formula; space group; system; functional; lowest optical phonon at the zone centre (negative if imaginary) [cm⁻¹]
HfNbTiN3; P312; -; HSE06; 132.3
In4NAs3; R3m; -2.4% biaxial (0001) strain at constant perpendicular cell length; PBEsol; 28.75